First-principles data

When CdPbP2 [I-42d, #122] is calculated with PET-MAD-S 1.6 (machine-learned potential), the formation energy is 0.0 eV per atom.
When RbAuC2 [P42/mmc, #131] is calculated with PBEsol+D3(BJ) (remark: doubtful: it includes the strain energy of another functional's geometry), the formation energy is 0.4 eV per atom.
When CsCl-type MnRh is calculated with PBEsol, the formation energy is -0.1 eV per atom.
When pyrite-type IrO2 is calculated with optB88-vdW (remark: doubtful: it includes the strain energy of another functional's geometry), the formation energy is -1.1 eV per atom. When IrO2 (P42/mnm) is measured, the formation enthalpy is -58 kcal/mol (298 K).
We ran BEEF-vdW on LaSc3As2P2 [Cmmm, #65] ((1,1) superlattice) (remark: doubtful: it includes the strain energy of another functional's geometry) and found that its formation energy is -1.4 eV per atom.
When antiperovskite AlY3C is calculated with MACE-MPA-0 (machine-learned potential), the formation energy is -0.5 eV per atom.
We ran PBEsol on Zn2SiGeP4 [Pm] (1 + 1 superlattice) and found that its formation energy is -0.2 eV per atom.
When VRh [Cmmm, #65] is calculated with rev-vdW-DF2 (remark: doubtful: it includes the strain energy of another functional's geometry), the formation energy is -0.4 eV per atom.
When Au4In4BiSb [P-3m1, #164] ((1,1) superlattice) is calculated with PET-MAD-S 1.6 (machine-learned potential), the formation energy is -0.2 eV per atom.
We ran PET-OMat-S (machine-learned potential) on Ca4Cu3Ag3Ga2 [R-3m, #166] ((2,2) superlattice) and found that its formation energy is -0.3 eV per atom.
We ran HSE06 on Hf8VMo [P2/m] (1 + 1 superlattice) (remark: doubtful: it includes the strain energy of another functional's geometry) and found that its formation energy is 0.0 eV per atom.
We ran PBEsol on ordered Cs1.5Rb0.5Sn2BiSb [Cm, #8] ((1,1) superlattice) and found that its formation energy is -0.3 eV per atom.
When ordered Hf1.5Zr1.5Pt2Ni [Pm, #6] ((1,1) superlattice) is calculated with r²SCAN+rVV10, the formation energy is -0.9 eV per atom.
When Y2Co3RuGe4 [P-4m2] is calculated with PBEsol, the formation energy is -0.7 eV per atom.
When MgZn3Hg2S2Se4 [Cm, #8] is calculated with revTPSS (remark: doubtful: it includes the strain energy of another functional's geometry), the formation energy is -0.6 eV per atom.
When FeRuAl2 [P4/mmm, #123] is calculated with SevenNet-l3i5 (machine-learned potential), the formation energy is -0.5 eV per atom.
We ran LDA on TiNbIr2SiGe [P3m1, #156] ((1,1) superlattice) (remark: doubtful: the cells may differ in a second way, such as a distortion that only some of them made, so their differences needn't come from the stated change) and found that its formation energy is -0.8 eV per atom.
When Y6AsPTe4 [P21/m, #11] ((2,2) superlattice) is calculated with MACE-MPA-0 (machine-learned potential), the formation energy is -1.5 eV per atom.
When K2AlRhSeS3 [Cm, #8] ((2,2) superlattice) is calculated with HSE06, the formation energy is -1.1 eV per atom.
We ran AM05 on ZrTiSi [P4/nmm, #129] ((1,1) superlattice) (remark: doubtful: it includes the strain energy of another functional's geometry) and found that its formation energy is -0.5 eV per atom.
When Pb2CdSnSe4 [P2/m, #10] is calculated with SOGGA, the formation energy is -0.5 eV per atom.
We ran LDA on Heusler TaCo2Al (remark: doubtful) and found that its formation energy is -0.5 eV per atom.
When ordered CdTe0.5S0.5Se2 [C2/m, #12] ((1,1) superlattice) is calculated with PBEsol, the formation energy is -0.1 eV per atom.
We ran r²SCAN+D3(BJ) on a two-dimensional structure of NiO2 and found that its formation energy is -0.8 eV per atom.